DFT results

Calculations on a surface Zn atom (bonded to 3 O, and to O of the adsorbate; 1.8 Å below the adsorbate-free surface's top heavy atom) beside intact adsorbed Mo(CO)6 on bare amorphous InGaZnO4 (coverage 0.86 per nm²) with HSE06 ΔSCF on r2SCAN+rVV10 geometries (remark: its lab check passed, but had no case like this; one small patch, and a learned potential made the glass) yield a Zn 2p3/2 CLS relative to the substrate component of 0.64 eV.